reaction Sc(Me-amd)Cp2* → Sc(CH3NC(CH3)NCH2)Cp2* + H* on Sc/Si-terminated ScSi(010) (axes c < a < b), Me-amd: N,N'-dimethylacetamidinate by RPBE//rev-vdW-DF2 (remark: this method puts whole depositions too far uphill; an adsorbate's ring lies on the surface, and has nearly left its metal) => reaction energy with each species adsorbed separately -0.18 eV
monoclinic ZrO2 (P21/c), Co on Zr's site, charge -2, spin 3/2, about C1 symmetry by DD-PBE0 on HSE06 geometries => spin population summed over all Co atoms 2.75 electrons, spin population summed over all O atoms 0.23 electrons, spin population summed over all Zr atoms 0.02 electrons
the reaction H2* + Cl* → HCl* + H* on Al-terminated RuAl(100) precovered with 5.6 Cl per nm², 1.07 nm² cell by rev-vdW-DF2 (remark: this method missed its lab check on clean surfaces' barriers; the search may have missed a lower arrangement of the layer) => activation barrier from reactants adsorbed at infinite separation 1.10 eV
diamond (C), S–S defect pair (S_C–S_C), defect charge -2, Cs point symmetry by PBEsol at r²SCAN's lattice => mean bond length d_S–C from the defect S to its 2 nearest C atoms (96-atom host supercell, 1×1×1 k-mesh) 1.672 Å
α-cristobalite SiO2(101) surface with 4.9 single silanol groups per nm², band of the O-C stretch of CH3 bonded to O (one mode per cell) at the reacting site after the step O-H* + Hf(MeCp)2Me(OMe) → O-Hf(MeCp)Me(OMe)* + MeCpH, A_cell = 1.6 nm² by PBEsol (remark: not checked against measurements; the product may have lower forms; rough, from few k-points) => infrared band strength per cell, summed over the two in-plane axes 91 km/mol
bare Mo(110), band of the C-C stretch of CH bonded to two C and Mo (mixed with the bend of CH bonded to two C and Mo; bend of CH bonded to two C and two Mo; the 2nd highest in wavenumber of 3 such; 2 modes per cell) at the reacting site after the step aniline → NHPh* + H* (aniline dissociates at a bond to H), 1.1 nm² cell by rev-vdW-DF2 (remark: such values missed their lab check in r2SCAN+rVV10; the product may have lower forms) => harmonic freq. (intensity-weighted avg.) 1307 cm⁻¹
bare C54-phase TiSi2(001), surface Ti atom (bonded to 7 Si, and to 5 C of the adsorbate; 0.4 Å above the adsorbate-free surface's top heavy atom) beside reacted TiCp(NMe2)3 (split into C6H18N3Ti (on Si and Ti) and C5H5 (on Ti)), adsorbed at a surface density of 0.64 × 10¹⁴ per cm² by r²SCAN ΔSCF on r²SCAN+rVV10 geometries (remark: its lab check passed, but had no case like this; the thin slab distorts; the surface is metastable, as it has a lower form; its calibration, in a metal, may not carry over; other products may be lower) => BE(Ti 2p3/2) relative to the Fermi edge with single-line experimental calibration 454.24 eV
Al2O3 on Ga-terminated GaAs(001), O atom (bonded to 1 Al at 1.76 Å, 1 Ga at 1.85 Å and 1 Mg at 1.99 Å; bonded to the added Mg; 0.5 Å into the amorphous Al2O3 from the interface) at a Ga dangling bond (backed by two As and one O) with Mg in place of the Ga (charge 0; at the interface) in a stack by HSE06 (remark: one small model of the interface; includes a wider rearrangement of the stack; atoms move off their sites; the defect has rebonded away from its first site) => IAO atomic charge of oxygen in the electronic ground state -1.00 e
N diffusion in Ru toward the stepped (10-15) surface, 1.0 N/nm², subsurface (≤ 2.15 Å deep) → surface, most stable site of each by BEEF-vdW + harmonic transition-state theory on rescaled rev-vdW-DF2 geometries and vibrations (remark: the same calculation in rev-vdW-DF2 missed its lab check; almost no barrier, so only a formal rate) => log10 of the rate coefficient in 1/s at 200 °C 12.8, log10 of the rate coefficient in 1/s at 300 °C 12.9, log10 of the rate coefficient in 1/s at 400 °C 12.9
clean (110) surface of tungsten, Cl atom (in AlCl2; bonded to Al, and to W of the surface) of the adsorbed product of the step AlCl3 → AlCl2* + Cl*, adsorbed at a surface density of 0.88 × 10¹⁴ per cm² by r²SCAN ΔSCF on r²SCAN+rVV10 geometries (remark: not checked against measurements; the product may have lower forms) => ΔBE(Cl 2p3/2) vs. Cl bonded to Al in AlCl3(g) (adsorbate-free surface work function Φ added) -2.98 eV, Cl 2p3/2 BE shift, initial-state part (adsorbate-free surface WF added, reference: Cl bonded to Al in gas-phase AlCl3) 0.09 eV, Cl 2p3/2 BE shift due to final-state effects, referenced to Cl bound to Al in AlCl3 vapor (WF of the adsorbate-free surface added to the BE) -3.07 eV
amorphous In-Ga-Zn oxide (In:Ga:Zn = 1:4:1), Ga atom (bonded to 4 O and 1 H; to 4 O without the defect; 1.76 Å from the defect) at interstitial H (charge -1; as H on metal; nearest metals Ga at 1.7 Å, Ga at 1.8 Å, Ga at 2.6 Å, Zn at 2.7 Å and In at 3.1 Å) by LAK on r²SCAN geometries (remark: such values missed their lab check; a learned potential made the glass; usually not the lowest form at this charge; the sign means little, as η is near 1) => ⁷¹Ga quadrupole coupling constant (C_Q) -11.6 MHz
amorphous HfO2 with 6.7 OH per nm², then with OH replaced by Cl at 6.7 per nm², recoil ejection of HfCl4 from the surface, 11.8 eV recoil along the outward surface normal applied to HfCl4 as a unit, bridging ligands included, 2 Hf-O and 4 Cl-Hf surface bonds, Hf 2.37 Å beneath the topmost atom, 1.19 nm² supercell, T = 0 K, single MD trajectory by r²SCAN molecular dynamics (remark: a learned potential made the glass) => maximum slab-atom displacement d_max as the HfCl4 clears the surface 1.82 Å